Simulation summary

[r2SCAN+rVV10] otherwise H-terminated Si(001)-2×1, band of the antisymmetric Si-H stretch of SiH2 bonded to Ge and Si (one mode per cell) at the reacting site after the step Si2H6(g) → Si2H5* + H* (at the two atoms of one dimer (bare Si and bare Ge)), computational cell 2.4 nm² in area (remark: the product may have lower forms): harmonic vibrational wavenumber ν̃ = 2193 cm^-1, anharmonicity-corrected wavenumber (Morse model) = 2114 cm^-1, harmonic frequency ω of the deuterated analog (D for H) = 1583 cm^-1
[r2SCAN on r2SCAN+rVV10 geometries] clean CoSi2(111) surface with Si–Co–Si trilayer termination, Cl atom (bonded to Si and Co of the surface) of reacted MoCl5 (split into Cl3Mo (on Co and Si), Cl (on Co and Si) and Cl (on Si)), areal coverage of 0.91 per square nanometer (remark: other products may be lower): Q_Bader of Cl (ground state) = -0.67 e, Q_Bader of Cl (final state, incl. core-hole charge) = -0.08 e, ΔN_Bader of the adsorbate (core-hole state minus ground state, overestimates charge transfer) = 0.52